DFT results

ScInN<sub>2</sub> in P3m1, (11-20) face, 5.3-Å-thick slab by GGA-PBEsol -> ionization potential 4.49 eV
PdInSn<sub>2</sub> in P-3m1, (11-20) face, 4.5-Å-thick slab by GGA-PBEsol -> surface energy 0.74 J/m²